Computed values

With r2SCAN+rVV10, we obtain for trigonal Bi2Hf5N4 (space group P-3m1, No. 164) a crystallographic density Dx of 13.15 g/cm³, a formation energy with respect to competing phases of 67 meV atom⁻¹, a cohesive energy (E_coh) of 6.70 eV per atom and an electronic density of states at the Fermi level N(EF) of 0.32 per eV per atom.